Computed values

[LAK on r2SCAN geometries] InGaZnO4 quenched into the amorphous state at 3 K ps⁻¹, In atom (bonded to 5 O; to 6 O without the defect; 2.70 Å from the defect) at an O vacancy (charge +2; the missing O was bonded to 3 In; nearest metals In at 2.3 Å, In at 2.6 Å, In at 2.7 Å, Ga at 2.8 Å and Ga at 3.1 Å) (remark: such values missed their lab check, which had only other elements; a learned potential made the glass): C_Q (e²qQ/h) of ¹¹⁵In = -166 MHz
[DFT (r2SCAN)] a-In–Ga–Zn–O with cation ratio In:Ga:Zn = 2:1:1, In atom (bonded to 6 O; 2.79 Å from the defect) at interstitial H (charge +1; as a hydroxyl; nearest metals In at 2.6 Å, In at 2.8 Å, Ga at 2.8 Å, In at 2.9 Å and Ga at 3.1 Å) (remark: such values missed their lab check, which had only other elements; a learned potential made the glass): C_Q (e²qQ/h) of ¹¹⁵In = 131 MHz, EFG asymmetry parameter η = 0.45
[DFT (r2SCAN)] a-In–Ga–Zn–O with cation ratio In:Ga:Zn = 4:1:1, In atom (bonded to 6 O at 2.15 to 2.26 Å), quenched, defect-free, sample ID 2 (remark: such values missed their lab check, which had only other elements; a learned potential made the glass): C_Q (e²qQ/h) of ¹¹⁵In = 199 MHz, EFG asymmetry parameter η = 0.44
[HSE06 on r2SCAN geometries] amorphous indium-gallium oxide (1:1 In:Ga), In atom (bonded to 6 O; 3.53 Å from the defect) (the higher in coupling of 2 such) at interstitial H (charge -1; as H on metal; nearest metals Ga at 1.6 Å, In at 1.8 Å, Ga at 3.3 Å, In at 3.3 Å and In at 3.5 Å) (remark: such values missed their lab check, which had only other elements; a learned potential made the glass; usually not the lowest form at this charge; includes a lasting rearrangement of the glass): C_Q (e²qQ/h) of ¹¹⁵In = 82 MHz
[r2SCAN with semicore states] amorphous indium-zinc oxide (2:1 In:Zn), In atom (bonded to 5 O at 2.09 to 2.21 Å), quenched, defect-free, sample ID 2 (remark: such values missed their lab check, which had only other elements; a learned potential made the glass): C_Q (e²qQ/h) of ¹¹⁵In = 350 MHz
[LAK on r2SCAN geometries] a-In–Ga–Zn–O with cation ratio In:Ga:Zn = 2:1:2, In atom (bonded to 6 O at 2.16 to 2.29 Å), quenched, defect-free, sample ID 3 (remark: such values missed their lab check, which had only other elements; a learned potential made the glass): C_Q (e²qQ/h) of ¹¹⁵In = 133 MHz
[HSE06 on r2SCAN geometries] a-In–Ga–Zn–O with cation ratio In:Ga:Zn = 1:3:2, In atom (bonded to 5 O; to 6 O without the defect; 3.96 Å from the defect) at an O vacancy (charge +2; the missing O was bonded to 1 In and 3 Ga; nearest metals Ga at 2.2 Å, In at 2.3 Å, Ga at 2.5 Å, Ga at 2.6 Å and Ga at 3.0 Å) (remark: such values missed their lab check, which had only other elements; a learned potential made the glass): C_Q (e²qQ/h) of ¹¹⁵In = 160 MHz
[LAK on r2SCAN geometries] a-In–Ga–Zn–O with cation ratio In:Ga:Zn = 2:2:1, In atom (bonded to 6 O; 3.39 Å from the defect) at interstitial H (charge -1; as H on metal; nearest metals In at 1.9 Å, In at 2.0 Å, Ga at 2.8 Å, Ga at 3.0 Å and In at 3.3 Å) (remark: such values missed their lab check, which had only other elements; a learned potential made the glass; usually not the lowest form at this charge; the sign means little, as η is near 1): C_Q (e²qQ/h) of ¹¹⁵In = 163 MHz
[DFT (r2SCAN)] a-In–Ga–Zn–O with cation ratio In:Ga:Zn = 4:2:3, In atom (bonded to 6 O; 3.28 Å from the defect) at interstitial H (charge -1; as a hydroxyl; nearest metals In at 2.4 Å, In at 2.5 Å, Ga at 2.9 Å, Ga at 2.9 Å and In at 3.1 Å) (remark: such values missed their lab check, which had only other elements; a learned potential made the glass; it may ionize in a larger cell; metals trap two of the electrons, and in HSE06 such forms are almost never as stable as charge +1; includes a lasting rearrangement of the glass): C_Q (e²qQ/h) of ¹¹⁵In = 199 MHz, EFG asymmetry parameter η = 0.82
[LAK on r2SCAN geometries] amorphous indium-zinc oxide (1:1 In:Zn), In atom (bonded to 4 O; to 6 O without the defect; 2.73 Å from the defect) at interstitial H (charge +1; as a hydroxyl; nearest metals In at 2.6 Å, In at 2.6 Å, In at 2.7 Å, In at 2.8 Å and In at 2.8 Å) (remark: such values missed their lab check, which had only other elements; a learned potential made the glass; includes a lasting rearrangement of the glass): C_Q (e²qQ/h) of ¹¹⁵In = 182 MHz
[r2SCAN with semicore states] In2O3 (amorphous), In atom (bonded to 5 O at 2.05 to 2.28 Å), quenched, defect-free, sample ID 2 (remark: such values missed their lab check, which had only other elements; a learned potential made the glass): C_Q (e²qQ/h) of ¹¹⁵In = -148 MHz